First-principles data

Formula & Symmetry & System & Method & Computed band gap [eV] & experimental value \\
\hline
AuIrSe2 & R-3m & on the lattice of AuIrS2 & r2SCAN & 0.99 & - \\
MoNbHf$_{4}$C$_{6}$ & C2/m & - & BEEF-vdW & 0.00 & - \\
IrInO4 & I41md & on the lattice of IrAlO4 & r2SCAN & 0.00 & - \\
TlPbCsCl$_{6}$ & P312 & (11$\bar{2}$0) in-plane biaxial strain of +2% & HSE06 & 2.99 & - \\
MgSrBa$_{2}$ & P4/mmm & - & rMS-RPBEl & 0.00 & - \\
HgScAu2Si2 & P-6m2 & - & OFR2 & 0.00 & - \\
NiPtRuTa & Pmmm & - & HSE06 & 0.00 & - \\
HgCs$_{2}$FBr$_{3}$ & Immm & - & LDA & 1.14 & - \\
GaAlW$_{2}$S$_{8}$ & Cm & - & HSE06 & 0.55 & - \\
Mo2ZrCN2 & P3m1 & - & r2SCAN & 0.00 & - \\
beta-V$_{2}$O$_{5}$ & P2$_{1}$/m & +2.4% uniaxial deformation along [100] & r2SCAN+D3(BJ) & 1.85 & unstrained V2O5 (Pmmn): band gap = 2.1 eV \\
AlKSeTe & I2$_{1}$2$_{1}$2$_{1}$ & - & PBEsol & 2.37 & - \\